Calculations on tetragonal Pd₁₂Cu₃Au (space group P4/mmm, #123) with DFT (r2SCAN) yield an electrons per atom (filled shells, Pd 4d) of 9.3, a band centre from the Fermi level (filled shells, Pd 4d) of -2.57 eV, an electrons per atom (filled shells, Cu 3d) of 9.8, a band centre from the Fermi level (filled shells, Cu 3d) of -2.00 eV, an electrons per atom (filled shells, Au 5d) of 9.7 and a band centre from the Fermi level (filled shells, Au 5d) of -4.10 eV. Calculations on orthorhombic Sr₃GeSe₄ (space group Pmm2, #25) with r2SCAN+rVV10 shifted to the HSE06 gap yield a refractive index at 589 nm (along a) of 3.02, a refractive index at 589 nm (along b) of 2.78 and a refractive index at 589 nm (along c) of 2.53.